Computed values

[rev-vdW-DF2//r2SCAN+rVV10] hydroxylated α-Al2O3(0001) surface bearing 15.3 bridging OH per nm², reaction O-H* + O-Ga(OH)2* → (O)2Ga(OH)* + H2O (condensation; following O-H* + GaMe3 → O-GaMe2* + CH4 and then O-GaMe2* + H2O → O-GaMe(OH)* + CH4 and then O-GaMe(OH)* + H2O → O-Ga(OH)2* + CH4; the grafted Ga is bonded to one O and one OH of the surface), 1.37 nm² supercell (remark: not checked against measurements): activation energy = 0.78 eV, ΔE‡_rev (adsorbed products → TS) = 0.46 eV
[ωB97M-V//r2SCAN+rVV10] α-cristobalite SiO2(101) with single silanols (one OH per surface Si) at 4.9 per nm², reaction O-Fe(iPr-amd)* + HCOOH → O-Fe(O2CH)* + HiPr-amd (co-reactant's ligand exchange; following O-H* + Fe(iPr-amd)2 → O-Fe(iPr-amd)* + HiPr-amd; the grafted Fe is bonded to one O and one OH of the surface; iPr-amd = N,N'-diisopropylacetamidinato), 1.63 nm² surface cell (remark: r2SCAN+rVV10 missed its lab check on barriers; a lower path may exist): activation barrier relative to the adsorbed state = 0.06 eV, ETS relative to separated reactants = -0.58 eV, ΔE‡_rev (adsorbed products) = 0.65 eV, overall reaction barrier, maximum energy rise from any state to a subsequent state, including product desorption = 1.35 eV
[r2SCAN+rVV10] 4H-SiC(0001) surface with each topmost Si atom terminated by one H atom, etch step (*C)3Si• + C2F6(g) → (*C)3SiF + CF3(CF2)(g) (the dangling bond taking F from C2F6), 0.98 nm² surface cell (remark: this method missed its lab check on barriers; on the hexagonally stacked one of this polytype's two terraces; semilocal DFT tends to lower or remove radicals' barriers): activation barrier relative to the adsorbed reactants = 0.93 eV, TS energy relative to isolated reactants = 0.71 eV, ΔE‡_rev (adsorbed products → TS) = 2.27 eV, effective barrier (largest energy rise from an earlier to a later state along the pathway, including desorption) = 0.93 eV
[ωB97M-V//r2SCAN+rVV10] Ge(001)-(2×1)-H surface, reaction SiHCl3(g) + H* → SiHCl2* + HCl(g) (exchange with a surface group; the molecule's Si atom gives one of its own H atoms to the leaving group, and takes the surface's) at a surface Sn atom next to Ge, 2.56 nm² surface cell (remark: not checked against measurements): activation energy referenced to an intermediate = 1.95 eV, ETS relative to separated reactants = 1.57 eV, ΔE‡_rev (adsorbed products) = 1.35 eV, overall reaction barrier, maximum energy rise from any state to a subsequent state, including product desorption = 1.96 eV
[r2SCAN+rVV10] hydroxylated monoclinic HfO2(001) surface bearing 7.6 bridging OH per nm², reaction O-H* + SiH2(NEt2)2 → O-SiH2(NEt2)* + HNEt2 (first ligand exchange), 1.06 nm² supercell (remark: this method missed its lab check on barriers; crowded by its periodic images): activation energy measured from the first image of the path = 0.06 eV, TS energy relative to isolated reactants = -1.14 eV, reverse barrier (from the adsorbed state) = 0.42 eV
[rev-vdW-DF2//r2SCAN+rVV10] otherwise bare InAs(110), reaction SH* → S* + H* (decomposition of an adsorbed fragment; the group's H moves to a surface As atom that is three or more bonds from its site, and its S atom bonds to a surface In atom that is two bonds from its site) at two bonded surface atoms (In-SH and As-H), 1.57 nm² surface cell (remark: r2SCAN+rVV10 missed its lab check on barriers): activation barrier = 0.83 eV, barrier for the back reaction out of an intermediate = 0.04 eV
[r2SCAN+rVV10] otherwise H-covered Ge(110), reaction SiH2Br2(g) → SiH2Br* + Br* (dissociative adsorption) at two bonded surface atoms (bare Ge and bare Ge), 1.36 nm² cell (remark: this method missed its lab check on barriers): activation barrier relative to the adsorbed state = 0.25 eV, ETS relative to separated reactants = -0.19 eV, barrier for the reverse reaction = 1.65 eV, overall activation energy, largest rise from any state to a later one = 0.25 eV
[rev-vdW-DF2//r2SCAN+rVV10] amorphous Si3N4 substrate covered with NH2 at 4.3 per nm² and NH at 4.3 per nm², etch step (*N)Si(OH)3 + H2O(g) → *NH + Si(OH)4(g) (H2O breaking the last Si-N back bond; once the site has reacted with 2 H2O), surface Si with pre-reaction bonds to O of 1.62, 1.64 and 1.64 Å and to N of 1.75 Å, of which the 1.75 Å one breaks, lateral cell area 1.16 nm² (remark: r2SCAN+rVV10 missed its lab check on barriers; its edge-sharing tetrahedra may be unusually reactive; one patch of a glass that a learned potential made; one site of one small amorphous model; the surface is metastable, as it has a lower form): activation barrier relative to the adsorbed reactants = 1.61 eV
[HSE06-D3(BJ)//r2SCAN+rVV10] hydroxylated hexagonal La2O3(0001), with 10.0 OH per nm², reaction O-H* + La(iPrCp)3 → O-La(iPrCp)2* + iPrCpH (first ligand exchange), 1.20 nm² cell (remark: r2SCAN+rVV10 missed its lab check on barriers; a higher saddle may lie on the way; crowded by its periodic images): activation barrier relative to the adsorbed state = 0.80 eV, ETS relative to separated reactants = -1.94 eV, ΔE‡_rev (adsorbed products) = 0.30 eV
[ωB97M-V//r2SCAN+rVV10] amorphous Ta2O5 with a surface OH concentration of 4.7 per nm², reaction O-AlMe(OiPr)* + H2O → O-Al(OH)(OiPr)* + CH4 (co-reactant's ligand exchange; following O-H* + AlMe2(OiPr) → O-AlMe(OiPr)* + CH4; the grafted Al is bonded to one O and one OH of the surface), 1.27 nm² surface cell (remark: r2SCAN+rVV10 missed its lab check on barriers; one patch of a glass that a learned potential made): activation barrier relative to the adsorbed state = 1.06 eV, ETS relative to separated reactants = 0.43 eV, barrier for the back reaction out of an intermediate = 2.10 eV
[ωB97M-V//r2SCAN+rVV10] clean (110) face of AlSb, reaction PH3(g) → PH2* + H* (dissociative adsorption; PH2 goes to the Al atom and H to the Sb atom) at two bonded surface atoms (bare Al and bare Sb), 1.61 nm² surface cell (remark: r2SCAN+rVV10 missed its lab check on barriers): activation barrier relative to the adsorbed state = 1.66 eV, ETS relative to separated reactants = 0.70 eV, barrier for the reverse reaction = 0.90 eV
[rev-vdW-DF2//r2SCAN+rVV10] bare m-WO3(001), reaction WF6 → WF5* + F* (dissociative adsorption), 1.08 nm² surface cell (remark: r2SCAN+rVV10 missed its lab check on barriers): activation barrier relative to the adsorbed state = 0.56 eV, ETS relative to separated reactants = 0.11 eV, barrier for the reverse reaction = 0.40 eV, overall activation energy, largest rise from any state to a later one = 0.56 eV
[r2SCAN+rVV10] As2Se3 in non-crystalline form, reaction As-Se + HCl → As-Cl + H-Se of one molecule with one As-Se bond, at the bond giving the lowest saddle point located (remark: barely checked against measurements; a learned potential made the glass; probably about 0.2 eV too low, to judge by coupled cluster on molecules; the attacked bond doesn't fully break): reaction barrier measured from the molecule's most stable state beside the bond = 0.66 eV
[RPBE//r2SCAN+rVV10] Si(110):F (1 F per top Si), etch step F2(g) → F (on the site's own Si and its neighbour Si) + F (on the site's own Si), with the surface's Si-Si parted (the first reaction of F2 near the Si-Si back bond of (*Si)(*SiF)SiF2; once the site has reacted with 1 F2), 1.25 nm² surface cell (remark: r2SCAN+rVV10 missed its lab check on barriers; another bond may react more easily): activation barrier relative to the adsorbed reactants = 0.10 eV, TS energy relative to isolated reactants = 0.19 eV, reverse activation barrier = 5.95 eV, overall activation energy (maximum energy increase from any state to any subsequent state) = 0.19 eV
[rev-vdW-DF2//r2SCAN+rVV10] otherwise bare GaAs(110) with its in-plane lattice constants changed by −1.5%, reaction CH3* + H* → CH4(g) (recombinative desorption) at two bonded surface atoms (Ga-CH3 and As-H), 1.31 nm² surface cell (remark: r2SCAN+rVV10 missed its lab check on barriers; a higher saddle may lie on the way): activation barrier = 1.42 eV, ΔE‡_rev (adsorbed products) = 1.89 eV
[RPBE//r2SCAN+rVV10] pristine β-Ga2O3(010), ligand transfer O* + TiF4 → O-TiF3* + F*, which hands F to a top Ga atom (originally bonded to 3 O), 1.37 nm² surface cell (remark: not checked against measurements; a higher saddle may lie on the way; the saddle may be that of another motion; the surface is metastable, as it has a lower form): activation barrier relative to the adsorbed state = 0.00 eV, transition state energy with respect to the separated reactants = -1.32 eV, reverse activation barrier, Ea,rev = 0.17 eV
[HSE06-D3(BJ)//r2SCAN+rVV10] hydroxylated rutile SnO2(110) (4.7 terminal OH nm⁻², 4.7 bridging OH nm⁻²), reaction O-SnMe3* + H2O → O-SnMe2(OH)* + CH4 (co-reactant's ligand exchange; following O-H* + SnMe4 → O-SnMe3* + CH4; the grafted Sn is bonded to one O of the surface), 1.29 nm² surface cell (remark: r2SCAN+rVV10 missed its lab check on barriers; other bonds change too; sensitive to the slab's thickness): activation barrier relative to the adsorbed state = 1.63 eV, ETS relative to separated reactants = 0.92 eV, ΔE‡_rev (adsorbed products) = 2.01 eV
[ωB97M-V//r2SCAN+rVV10] wurtzite ZnO(10-10), hydroxylated with 3.0 nm⁻² terminal OH, 3.0 nm⁻² bridging OH and 3.0 nm⁻² H2O, reaction O-H* + SiCl4 → O-SiCl3* + HCl (first ligand exchange), 1.34 nm² surface cell (remark: r2SCAN+rVV10 missed its lab check on barriers; a barrierless path may exist; a higher saddle may lie on the way; a lower path may exist; the saddle covers only part of the step): activation energy referenced to an intermediate = 1.96 eV, ETS relative to separated reactants = 0.35 eV, barrier for the back reaction out of an intermediate = 1.46 eV
[rev-vdW-DF2//r2SCAN+rVV10] N-adatom-decorated AlN(0001)-(2×2) covered with H apart from the reacting site, reaction SiH3* + H* → SiH4(g) (recombinative desorption) at an adatom and the nearest rest atom (N-SiH3 and Al-H), 1.00 nm² surface cell (remark: r2SCAN+rVV10 missed its lab check on barriers): activation barrier = 2.77 eV, ΔE‡_rev (adsorbed products) = 0.05 eV, overall reaction barrier, maximum energy rise from any state to a subsequent state, including product desorption = 3.25 eV
[r2SCAN+rVV10] BPSG (Si28B6P4O75 model, Si:B:P = 14:3:2), reaction Si-O + HBr → Si-Br + H-O of one molecule with one Si-O bond, at the bond giving the lowest saddle point located (remark: barely checked against measurements; the glass is a bond-switching model; probably about 0.2 eV too low, to judge by coupled cluster on molecules; a higher saddle may lie on the way): reaction barrier measured from the molecule's most stable state beside the bond = 1.05 eV
[r2SCAN+rVV10] amorphous InGaZnO4 surface with 6.9 OH groups per square nanometer, reaction O-H* + ZrCp(NMe2)3 → O-Zr(C5H5)(NMe2)2* + HNMe2 (first ligand exchange), 1.16 nm² supercell (remark: this method missed its lab check on barriers; a barrierless path may exist; a higher saddle may lie on the way; one patch of a glass that a learned potential made): energy barrier relative to the adsorbed reactants = 1.21 eV, TS energy relative to isolated reactants = -1.43 eV, ΔE‡_rev (adsorbed products → TS) = 0.73 eV, effective barrier with desorption included (largest climb from any state to a later one along the reaction path) = 1.21 eV
[RPBE//r2SCAN+rVV10] LaF3(0001) surface, ligand transfer F* + SiHCl3 → Cl* + SiHFCl2, which hands Cl to a top La atom (originally bonded to 9 F), 1.33 nm² surface cell (remark: r2SCAN+rVV10 missed its lab check on barriers; a higher saddle may lie on the way; other bonds change too): activation barrier relative to the adsorbed state = 0.01 eV, transition state energy with respect to the separated reactants = 0.52 eV, barrier for the reverse step, starting from the adsorbed products = 0.48 eV
[RPBE//r2SCAN+rVV10] non-crystalline Si2N2O with functional groups at areal densities of 1.7 nm⁻² (NH2), 3.4 nm⁻² (OH) and 3.4 nm⁻² (NH), etch step (*NH)(*O)SiF2 + H2O(g) → (*NH)SiF2(OH) + *OH (H2O breaking the Si-O back bond; once the site has reacted with 1 HF), at the Si that loses its 1.62 Å bond, starting from F at 1.58 and 1.60 Å, O at 1.62 Å and N at 1.68 Å, 1.18 nm² surface cell (remark: r2SCAN+rVV10 missed its lab check on barriers; a higher saddle may lie on the way; its edge-sharing tetrahedra may be unusually reactive; one patch of a glass that a learned potential made; one site of one small amorphous model; the surface is metastable, as it has a lower form): activation barrier relative to the adsorbed reactants = 1.99 eV
[r2SCAN+rVV10] Ni(111) at zero adsorbate coverage, etch step CHF3(g) → CHF2 (on 1 Ni) + F (on 3 Ni) (CHF3 breaking its C-F bond), 0.83 nm² surface cell (remark: not checked against measurements): activation barrier relative to the adsorbed state = 1.52 eV, transition state energy with respect to the separated reactants = 1.27 eV, reverse activation barrier, Ea,rev = 1.85 eV, overall energy barrier (largest energy rise from any state to any later state) = 1.52 eV